{"compound": "cubic Sc3InN(111)/tetragonal CoSn2(100)", "method": "r2SCAN+rVV10", "work of interfacial separation [J/m^2]": 1.99, "shortest film–substrate distance [Å]": 2.85, "Φ(film) − Φ(substrate) [eV]": -0.40}
{"compound": "P63/mmc Zr2N2S(0001) on R-3m GeSb2Te4(0001)", "method": "r2SCAN+rVV10", "work of interfacial separation [J/m^2]": 0.35, "shortest film–substrate distance [Å]": 3.11, "interface dipole potential step ΔV [eV]": 0.25}
{"compound": "tetragonal V8N(100)/tetragonal Ba2ZrO4(001)", "method": "r2SCAN+rVV10", "remark": "this method failed a lab check: work of separation", "work of interfacial separation [J/m^2]": 1.39}
{"compound": "F-43m GaSb(110) on F-43m TiCoSb(110)", "method": "r2SCAN+rVV10", "work of interfacial separation [J/m^2]": 2.35, "shortest film–substrate distance [Å]": 2.49, "interface dipole potential step ΔV [eV]": -0.08}